Calculations on wurtzite AlN with 16.7% Ca and 16.7% Ti on the cation sublattice ((0001) film at -2% biaxial strain, one quasi-random Al32Ca8Ti8N48 cell) with r2SCAN (remark: the same calculation in r2SCAN+rVV10 missed its lab check) yield a kt² of 3.4 %.
With PBEsol, we obtain for wurtzite AlN with 4.17% Zn and 2.08% Ta on the cation sublattice (stress-free, one quasi-random Al45Zn2TaN48 cell) (remark: the same calculation in r2SCAN+rVV10 missed its lab check) a kt² of 8.0 %.
Calculations on w-Al$_{0.67}$Sc$_{0.33}$N:Ga with Ga at 8.33% of cation sites ((0001) film at -3% biaxial strain, one quasi-random Al28Sc16Ga4N48 cell) with LDA (remark: the same calculation in r2SCAN+rVV10 missed its lab check) yield a kt² of 7.9 %.
With r2SCAN, we obtain for w-Al$_{0.75}$Sc$_{0.25}$N:Y with Y at 8.33% of cation sites (stress-free, one quasi-random Al32Sc12Y4N48 cell) (remark: the same calculation in r2SCAN+rVV10 missed its lab check) a kt² of 16.7 %.
With r2SCAN, we obtain for wurtzite AlN with Sc on 16.7% of the cation sites ((0001) film at +3% biaxial strain, one quasi-random Al40Sc8N48 cell) (remark: the same calculation in r2SCAN+rVV10 missed its lab check) a kt² of 25.1 %.
With LDA, we obtain for w-GaN:Dy with Dy at 16.7% of cation sites (stress-free, one quasi-random Ga40Dy8N48 cell) (remark: not checked against measurements) a kt² of 5.1 %.
Calculations on wurtzite AlN with 8.33% Mg and 8.33% Si on the cation sublattice (stress-free, one quasi-random Al40Mg4Si4N48 cell) with PBEsol (remark: the same calculation in r2SCAN+rVV10 missed its lab check) yield a kt² of 7.7 %.
With LDA, we obtain for wurtzite GaN with 8.33% Zn and 8.33% Sn on the cation sublattice (stress-free, one quasi-random Ga40Zn4Sn4N48 cell) (remark: not checked against measurements) a kt² of 2.3 %.